When the (10-11) surface plane of Sc₄HfAl₂ (R-3m) (4.1 Å thick film) is calculated with r2SCAN, the specific surface energy is 1.58 J/m^2. We ran LDA on the (001) surface of Y4CTe2 (C2/m) (7.3 Å film) and found that its work function Φ is 3.16 eV. We ran PBEsol on La₂Ir₂ZnPd (C2/m) and found that its V/N is 18.7 Å³ per atom. We ran N12 on Nb substituting for Zn in spinel zinc gallate (1 in every 4 substituted) (remark: doubtful: it includes the strain energy of another functional's geometry) and found that its substitution energy E_sub is 3.02 eV. We ran vdW-DF3-opt1 on the (001) surface of Y3Ge2Si2 (C2/m) (20.0 Å film) and found that its work function Φ is 3.23 eV. When a neutral S vacancy defect (site 2 of 4) in Hf₂TaS₄Se₂ (P3m1) (36-atom host supercell, chemical potentials taken from the elemental phases) is calculated with PET-OMAD-S (machine-learned potential) (remark: doubtful: it includes the strain energy of another functional's geometry), the defect formation enthalpy ΔH_f is 2.85 eV. When neutral Y on the Te site (site 1 of 2) in Y₈SiBi₃Te₄ (R-3m) (32-atom host supercell, chemical potentials taken from the elemental phases) is calculated with PBEsol, the defect formation enthalpy ΔH_f is 4.65 eV. We ran HSE06 on the (11-20) surface plane of KHS (potassium hydrosulfide) (R3m) (12.3 Å thick film) and found that its EA is 1.44 eV.